DFT results

According to HSE06@PBE, RbNaHI(110) surface [P4mm, no. 99] (film 9.2 angstroms in thickness) has a calculated Eg of 4.06 eV.
According to LAK, gold has a density of states within about 0.4 eV of the Fermi energy of 0.289 states/eV per atom.